Simulation summary

Task: estimate the DFT-PBE result for 1T-platinum ditelluride(10-10) surface (d$_{slab}$ = 3.5 Å).
Answer: ionization potential 4.33 eV

Q: What does DFT-PBEsol give for the (11-20) surface of PbSnSSe [R3m] (4.2 Å film)?
A: The ionization potential is 4.72 eV.

Task: estimate the DFT-r2SCAN result for AlGa$_2$As$_3$(11-20) surface [P3m1] (d$_{slab}$ = 8.0 Å).
Answer: ionization potential 5.37 eV

Q: What does WC give for tantalum(V) oxide(010) surface [Cmmm] (d$_{slab}$ = 19.5 Å)?
A: The ionization potential is 5.62 eV.